## Ca5H19Ni16 (P4/mmm, No. 123)
r²SCAN results
ΔEf: -0.3 eV atom⁻¹

## Se4Br2 (C2)
r2SCAN+rVV10 results
volumetric mass density: 4.54 g/cm^3
E_coh: 2.34 eV atom⁻¹